Simulation summary

Q: What does DFT (LDA) give for a (110) slab of B19 MgCd (6.9 Å thick film)?
A: The average DOS within approximately ±0.2 eV of the Fermi level is 0.413 states/eV per atom.

Task: estimate the DFT (LDA) result for a (010) slab of monoclinic Ga3AlN3P [No. 8] (6.7 Å thick film) (remark: doubtful: it includes the strain energy of another functional's geometry).
Answer: surface energy 1.03 J m-2

Task: estimate the DFT (PBEsol) result for rhombohedral K2RbAu3Sb2 [No. 160].
Answer: V/N 30.5 Å^3/atom

Task: estimate the DFT (PBE) result for Sb substituting for Ge in Si4GeSn3 [Cm] (1 in 4).
Answer: energy of substitution 0.57 eV

Q: What does DFT (PBE) give for the (001) surface of Fe2Ni3 [Immm] (19.0 Å film)?
A: The magnetic moment is 1.49 Bohr magnetons per atom.

Q: What does DFT (PBEsol) give for V_Mo^0 (next to 2 Mo, 1 S and 5 Te) in a sheet of Mo4SSeTe6 (24-site supercell, all Δμ = 0 relative to the elemental phases)?
A: The formation energy E_f is 1.95 eV.

Q: What does MACE-MPA-0 (machine-learned potential) give for a (100) slab of tetragonal SrSnP [No. 129] (4.3 Å thick film)?
A: The surface energy is 0.60 J m-2.

Task: estimate the DFT (PBE) result for a (110) slab of tetragonal Pb5SeTe4 [No. 139] (6.4 Å thick film).
Answer: valence band maximum below the vacuum level 4.08 eV

Q: What does DFT (r2SCAN) give for the (110) surface of Ba2CaMoO6 [Fm-3m] (11.8 Å film)?
A: The E_vac − E_CBM is 2.74 eV.

Task: estimate the LAK result for the (001) surface of CdSnO3 [Pnma] (5.6 Å film).
Answer: E_vac − E_CBM 5.27 eV

Task: estimate the MACE-MPA-0 (machine-learned potential) result for monoclinic CoIrPdNi5Si8 [No. 6].
Answer: aggregate shear-wave velocity VS 3.166 km s⁻¹ and Debye temperature (elastic) 452.0 K

Q: What does DFT (PBEsol) give for Ti_Ta in rhombohedral TaRu [No. 166] (1-in-16 replacement)?
A: The average DOS within approximately ±0.4 eV of the Fermi level is 1.078 states/eV per atom.

Task: estimate the DFT (PBEsol) result for Ti_Zr in trigonal ZrVN2 [No. 164] (at a (0001) biaxial strain of -4.5% (ordered structure's axes), site fraction 1/9).
Answer: average DOS within approximately ±0.4 eV of the Fermi level 0.546 states/eV per atom

Task: estimate the PBE+D3(BJ) result for a sheet of Sb2SeTe2 [R-3m] (3 layers).
Answer: avg. NN distance rNN 2.953 Å, height difference Δz between the highest and lowest atoms 26.76 Å and average spacing between adjacent layers 9.759 Å

Task: estimate the DFT (PBE) result for NbSiAs [P4/nmm].
Answer: average DOS within approximately ±0.4 eV of the Fermi level 0.230 states/eV per atom

Q: What does DFT (PBE) give for Fe_Ga in α-GaF3 (1-in-8 replacement)?
A: The energy of substitution is 1.78 eV.

Task: estimate the DFT (PBEsol) result for cubic Mg3Tm [No. 221].
Answer: ΔHf -0.02 eV/atom

Task: estimate the DFT (PBE) result for matlockite-type CaFCl.
Answer: unit-cell edge length a 3.906 Å and lattice parameter c 6.965 Å
In experiments on CaFCl (P4/nmm), a = 3.89, c = 6.81 Å (rorisite).

Task: estimate the RPBE+D3 result for the (110) surface of AlSb [F-43m] (8.7 Å film).
Answer: valence band maximum below the vacuum level 4.62 eV
As measured, the (110) surface of AlSb (F-43m) has an ionisation energy of 5.22 eV (single crystal, (110) face, 2e+17 carriers per cm³, 300 K, p-type, photoemission threshold).

Q: What does hybrid DFT (HSE06) give for a (010) slab of monoclinic Mg3ZnO4 [No. 12] (4.5 Å thick film)?
A: The E_vac − E_CBM is 3.13 eV.

Q: What does DFT (PBE) give for Na4SnS4 [P-421c]?
A: The ΔHf is -0.97 eV/atom.

Task: estimate the DFT (PBE) result for trigonal InGaBAs3 [No. 156].
Answer: average DOS within approximately ±0.4 eV of the Fermi level 0.071 states/eV per atom

Task: estimate the BLYP result for C16 Zr2Fe.
Answer: average DOS within approximately ±0.2 eV of the Fermi level 0.985 states/eV per atom

Task: estimate the PBE0@PBE result for a sheet of BaSnF4 [P4/nmm] (1 layer).
Answer: theoretical minimum direct energy gap 6.347 eV

Task: estimate the SevenNet-0+D3(BJ) (machine-learned potential) result for the (0001) surface of SnO2 [P3221] (10.4 Å film).
Answer: surface energy 0.88 J m-2

Q: What does DFT (PBE) give for a thin (11-20)-oriented layer of CoFe (approximately 9 Å thick, with Mn on the outermost Fe sites) (remark: doubtful: the cells may differ in a second way, such as a distortion that only some of them made, so their differences needn't come from the stated change)?
A: The average DOS within approximately ±0.2 eV of the Fermi level is 0.875 states/eV per atom, the spin polarization around the Fermi energy is -62.13 % and the largest atomic spin magnetic moment is 3.786 Bohr magnetons.

Q: What does DFT (PBE) give for a (100) slab of monoclinic MgCu2SnSe4 [No. 12] (12.6 Å thick film)?
A: The surface energy is 0.26 J m-2.

Task: estimate the WC result for tetragonal Zr2GeSiO8 [No. 82].
Answer: theoretical largest eigenvalue gap in the neighborhood of the Fermi level 3.962 eV and theoretical energy separation between the highest filled and lowest empty states 3.962 eV

Task: estimate the DFT (PBE) result for a (11-20) slab of trigonal GeSi2C2Sn [No. 156] (3.5 Å thick film).
Answer: E_vac − E_CBM 4.07 eV

Task: estimate the PET-OMat-S (machine-learned potential) result for Ni2AsI [P-6m2].
Answer: G_Hill 17.14 GPa, E_Hill 47.96 GPa, elastic modulus C11 126.4 GPa, elastic modulus C12 68.92 GPa, elastic modulus C13 58.64 GPa and elastic modulus C33 95.46 GPa

Q: What does DFT (PBEsol) give for a (100) film of SrAl4 (about 9 Å thick, with Ba for the outermost Sr)?
A: The E_vac − EF is 3.50 eV.

Task: estimate the DFT (PBEsol) result for orthorhombic MgCd2ZnS2O2 [No. 38].
Answer: theoretical E_gap 1.06 eV